First-principles data

formula	case	functional	work function [eV]
Ni	(0001) surface slab, ~12 Å thick, outermost Ni replaced by Co	DFT (LDA)	5.52